Simulation summary

With HISS, we obtain for LaAlSe2 (Pmn2_1, No. 31) a theoretical band gap of 1.84 eV.
Calculations on NaLiSnF6 (P312, No. 149) with HSE yield a theoretical band gap of 7.75 eV.
With LDA, we obtain for InGa2NAs2 (Cm) a theoretical band gap of 0.00 eV.
Calculations on ordered AlP0.5Sb0.5 (C2/m, No. 12) with HSE12s yield a theoretical band gap of 0.00 eV.
Calculations on SrHe2TiF6 (Fm-3m, No. 225) (with the lattice vectors of CaHe2TiF6) with r2SCAN0 yield a theoretical band gap of 8.70 eV.
Calculations on Nb8Ni3Ru (C2/m, No. 12) with r2SCAN+SOC yield a theoretical band gap of 0.00 eV.
Calculations on Ru3Ga (Fm-3m, No. 225) (with the lattice vectors of Fe3Ga) with PBEsol+DMFT yield a theoretical band gap of 0.00 eV.
With HSE12+SOC, we obtain for Sc2Pb (P6_3/mmc, No. 194) a theoretical band gap of 0.00 eV.
Calculations on ScGaAl2N4 (R3m) (+1.5% biaxial strain in the (0001) plane) with DD-r2SCANH yield a theoretical band gap of 4.24 eV.
With HSE, we obtain for PdAgO2 (Pmmm, No. 47) a theoretical band gap of 0.00 eV.
Calculations on TiWAl (Fmm2) with LDA yield a theoretical band gap of 0.00 eV.
Calculations on LiYBr4 (C2/m, No. 12) with DD-PBE0+SOC yield a theoretical band gap of 5.41 eV.